At the optB88-vdW level, Ti2CuAl (Cmmm, No. 65) shows a density of states within about 0.4 eV of the Fermi level of 0.982 states/eV per atom. According to PBE+D3(BJ), a neutral Se vacancy (site 1 of 4) in 4H-NbSe2 (P-6m2) (36-atom cell) (remark: doubtful) has a density of states within about 0.4 eV of the Fermi level of 0.683 states/eV per atom. According to r2SCAN, TiSiO4 (titanium orthosilicate) (F-43m, No. 216) has a computed widest gap near the Fermi level of 4.604 eV and a computed gap between filled and empty levels of 4.604 eV. At the PBEsol level, a (11-20)-oriented surface of GaBAsSb (R3m, No. 160) (7.7 Å thick layer) shows a surface energy of 0.77 J/m². At the rev-vdW-DF2 level, Ni3PtO8 (P-3m1, No. 164) (remark: doubtful) shows a mean electron effective mass of 0.99 electron masses. According to PBE+D4, a neutral vacancy on the Se sublattice (site 1 of 5) in In3Ga5Te3Se5 (P3m1, No. 156) (relative to the pure elements, supercell of 48 atoms) (remark: doubtful: it includes the strain energy of another functional's geometry) has a formation energy of 3.26 eV. According to PET-OMAD-S (machine-learned potential), Hf4NbC3N2 (Imm2, No. 44) has a lowest optical phonon at the zone centre (negative if imaginary) of 98.22 cm⁻¹. At the PBE level, LaGd3Pt4Bi4 (P-43m, No. 215) shows a formation energy of -1.02 eV per atom. According to PBE, substitutional Pt on the Fe site (8-fold site) in Fe5Rh4Co (P4/m, No. 83) (20% Pt doping) has a lattice constant a of 6.819 Å, a lattice constant c of 2.904 Å, a mean distance from the doped site to its 8 nearest neighbours of 2.750 Å and a change in volume per atom of 2.624 %. At the PBEsol level, Na2Li2InVO6 (Cm, No. 8) shows a mean distance from Li to its 4 nearest neighbours of 2.271 Å and a mean distance from Na to its 4 nearest neighbours of 2.248 Å. As measured, As2Se3 (P21/c) has a formation enthalpy of -102.5 kJ/mol (monoclinic, 298.15 K). According to SevenNet-l3i5+D3(BJ) (machine-learned potential), As2Se3 (arsenic(III) selenide) (P2_1/c, No. 14) has a formation energy of -0.10 eV per atom. At the r2SCAN level, a (110)-oriented surface of HfZrO4 (hafnium zirconate) (I4_1/a, No. 88) (5.4 Å thick layer) shows a surface energy of 1.87 J/m². According to PBEsol, a neutral vacancy on the O sublattice (site 1 of 3) in ZrTi3O8 (C222, No. 21) (36 atoms per supercell) (remark: doubtful: the moment doesn't fit the electron count, so bands are partly filled on this k-mesh) has a computed widest gap near the Fermi level of 2.623 eV and a computed gap between filled and empty levels of 0.000 eV. At the PW91 level, Sb2GaAl2As5 (Cm, No. 8) (remark: doubtful: it includes the strain energy of another functional's geometry) shows a formation energy of -0.11 eV per atom. According to PBEsol, a neutral Cr-on-Ti antisite defect (site 2 of 2) in Ti3CrN4 (P4/mmm, No. 123) (relative to the pure elements, supercell of 32 atoms) has a formation energy of 2.78 eV. According to LDA, substitutional Bi on the Mn site in a sheet of MnGa2S4 (manganese gallium sulfide) (1 in every 4 substituted) (remark: doubtful) has a work function of 5.61 eV.